Simulation summary

r2SCAN+rVV10 run on LiHCl₂ [Cm] finished: formation energy per atom = -1.34 eV atom⁻¹
r2SCAN run on Ca₂MgZn₉ [R-3m] finished: real part of the relative permittivity at 633 nm = -16, imaginary part of the dielectric function at 633 nm = 19